{"compound": "bixbyite In2O3", "space_group": "Ia-3", "system": "interstitial N, charge +2, spin 1/2, about C1 symmetry, nucleus: In with 5 O at 2.11 to 2.16 Å, 3.28 Å from the atom with the most spin", "method": "PBEsol on HSE06 geometries", "remark": "the isotropic part lacks core polarization", "¹¹⁵In isotropic hyperfine constant [MHz]": 96.7, "anisotropic ¹¹⁵In hyperfine interaction constant b (A∥ = a + 2b) [MHz]": 3.71}
{"compound": "ZB InP", "system": "P vacancy neighboring a substitutional Si impurity at the In site (V_{P}–Si_{In}), charge +1, spin 1/2, about Cs symmetry, nucleus: In with 4 P at 2.54 to 2.61 Å, 4.03 Å from the atom with the most spin, mean of 2 alike", "method": "DD-PBE0 on HSE06 geometries", "remark": "the isotropic part lacks core polarization", "¹¹⁵In isotropic hyperfine constant [MHz]": 173, "anisotropic ¹¹⁵In hyperfine interaction constant b (A∥ = a + 2b) [MHz]": 14.1}